Calculated properties

At the r2SCAN+rVV10 level, Ti3AlC2 (0001) covered by DyH2 (111) shows a work of separation of 2.27 J/m², a shortest interatomic distance across the interface of 1.98 Å and a contact potential difference Φ(DyH2) − Φ(Ti3AlC2) of -1.72 eV.